Crystal & Symmetry & System & Functional & E_vac − E_CBM [eV] \\
\hline
InAl3As2Sb2 & R3m & (11-20) surface, 10.6 Å film & r²SCAN & 4.21 \\